Computed values

r²SCAN gives B diffusion in bulk bcc Mo (remark: this method missed its lab check) a substitutional boron energy relative to the most stable boron state there of 0.35 eV and an energy difference between interstitial B and the most stable state of B there of 0.00 eV.
r²SCAN predicts that lattice diffusion of B in fcc Rh (remark: this method missed its lab check) has a substitutional boron energy relative to the most stable boron state there of 1.23 eV and an energy difference between interstitial B and the most stable state of B there of 0.00 eV.